CuMnO2 in P-1, #2 (+2% uniaxial deformation along [100]) was studied in HSE, where its first-shell Mn bond distance (max.) equals 1.941 Å and its mean transverse strain ε_trans equals -0.525 %.

LiSiNO in Pmmn, #59 was studied in TASK, where its computed minimum direct band gap equals 5.773 eV.

Within GGA-PBEsol, MnFe3Sn4 in R3, #146 is found to have a crystallographic density D_x of 9.179 g/cm³, a nearest-neighbor distance averaged over all atoms of 2.589 Å, an a-axis length of 7.089 Å, a c-axis length of 8.696 Å and an average distance from the Sn site to its 13 nearest neighbors of 2.883 Å.

AuRhSe2 in P63/mmc, #194 ([0001], [11-20] shear strain component = +6.75%) was studied in LC-ωPBE, where its computed minimum direct band gap equals 6.121 eV, its elastic strain energy equals 4.706 meV atom⁻¹ and its shearing stress (τ) equals 1.072 GPa.

Within GGA-PBEsol, EuOBr in R-3m, #166 is found to have a ΔE_f of -2.6 eV per atom.

Within r²SCAN, Hf2Zr3N4 in P-3m1, #164 (at a pressure of 3 GPa) is found to have a density of states within about 0.2 eV of the Fermi energy of 0.379 states/eV per atom.

LiCdBN2 in I-4m2, #119 was studied in AM05+U, where its hole effective mass (harmonic mean over directions) equals 0.897 m0, its isotropic shear modulus μ (Hill approximation) equals 19.74 GPa, its Hill-averaged Young's modulus equals 54.67 GPa, its elastic constant C11 equals 105.9 GPa and its elastic constant C12 equals 50.92 GPa.

Co3Ni4 in I4/mmm, #139 was studied in MEAM (force field), where its isotropic shear modulus μ (Hill approximation) equals 91.03 GPa, its Hill-averaged Young's modulus equals 237.0 GPa, its elastic constant C11 equals 340.8 GPa, its elastic constant C12 equals 101.6 GPa, its elastic constant C13 equals 156.2 GPa and its elastic constant C33 equals 281.7 GPa.

Within HSE, Cs2LiYI6 in Fm-3m, #225 (remark: doubtful) is found to have a hole effective mass (harmonic mean over directions) of 0.901 m0.

PtPdNiGa in Pmmm, #47 was studied in HSE12s, where its magnetic moment per atom equals 0.2 μ_B/atom.

ordered Mo0.5W0.5Al3 in C2/m, #12 was studied in MACE-MPA-0 (machine-learned potential) (remark: doubtful: it relaxed to a cell whose proportions differ from the given one's by over 8%; without LO-TO splitting), where its top zone-centre optical mode equals 335 1/cm.

BaAu in Pnma was studied in r²SCAN, where its density of states within about 0.2 eV of the Fermi energy equals 0.632 states/eV per atom.